DFT results

Crystal; Space group; Functional; Result
Fe4Ir15Pd; P4/mmm; DFT-r2SCAN; net magnetic moment μ 0.00 Bohr magnetons per atom
C20H22N2O; P1; r2SCAN+rVV10 shifted to the HSE06 gap; "refractive index extrapolated to infinite wavelength 1.73; high-frequency dielectric constant ε_∞ 3.00; refractive index n (λ = 589 nm) 1.77; long-wavelength birefringence 0.089; birefringence at 589 nm 0.105; Abbe number 24"
Hf4MoIr3; I4/mmm; DFT-r2SCAN; "Bader partial charge averaged over Hf sites 1.64 e; Bader partial charge averaged over Mo sites -0.77 e; Bader partial charge averaged over Ir sites -1.92 e"
Ti2Co2RhIrSi2; P-4m2; DFT-r2SCAN; net magnetic moment μ 0.50 Bohr magnetons per atom
Sc6Ru7Al16; Fm-3m; DFT-r2SCAN; "plasma energy ħω_p 2.53 eV; v_F,rms 2.45 ×10⁵ m/s; bulk resistivity × electron mean free path 22.8 ×10⁻¹⁶ Ω m²"
Y4Pt2Zn; R-3m; DFT-r2SCAN; "width of the hyperbolic frequency range 0.00 eV; interband ε_2 averaged over 800–2500 nm 40"
BaYAu2; P4/mmm; DFT-r2SCAN; "reflectance trough wavelength 550 nm; reflectance R(λ_dip) 33 %"
Cr3Ni12In; P4/mmm; DFT-r2SCAN; "ρλ along the worst axis 26.7 ×10⁻¹⁶ Ω m²; spin polarisation of the current 13 %"
AgInGa2Br8; P-3; r2SCAN+rVV10; "4d orbital population per Ag atom (occupied states) 9.9; DOS-weighted average of E − E_VBM over occupied Ag 4d states -1.94 eV; 5s orbital population per In atom (occupied states) 2.0; DOS-weighted average of E − E_VBM over occupied In 5s states -2.44 eV; 5p orbital population per In atom (occupied states) 0.6; 4s orbital population per Ga atom (occupied states) 1.0"
LaIr2SnGe; P4/nmm; DFT-r2SCAN; "V_zz at the Ge nucleus -4.35 ×10²¹ V/m²; EFG asymmetry parameter η at the Ge site 0.00; magnitude of C_Q(Ge) 20.6 MHz; max. NQR freq. (Ge) 3.44 MHz"
Ga4O3(BO3)2; C2/m; DFT-r2SCAN; "Bader partial charge averaged over Ga sites 2.02 e; Bader partial charge averaged over B sites 2.42 e; Bader partial charge averaged over O sites -1.44 e"
Na2TlCrCl8; P2/m; r2SCAN+U+rVV10; "d_NN(Cr–Cl) 2.32 angstrom; d_NN(Tl–Cl) 2.49 angstrom; d_NN(Na–Cl) 2.66 angstrom"